First-principles data

According to r²SCAN+rVV10, an O atom (bonded to 3 Co of the surface) of adsorbed atomic O on bare Co(0001) slab (θ = 1.19 nm⁻²) has an O–Co bond length to the surface of 1.85 Å and a vertical offset Δz from the highest non-H atom of the pre-adsorption surface of 1.2 Å.